Computed values

Q: What does DFT-PBEsol give for the point defect Ir_{Pt} (next to 8 Cu and 4 Mo) in Mo3Pt2Cu3 [P-4m2, No. 115] (1 of 8 replaced)?
A: The energy of substitution is 0.5 eV.

Q: What does MACE-MPA-0 (machine-learned potential) give for the point defect W_{Ta} in TaZn3 [P4/mmm, No. 123] (1 of 8 replaced)?
A: The energy of substitution is 0.5 eV.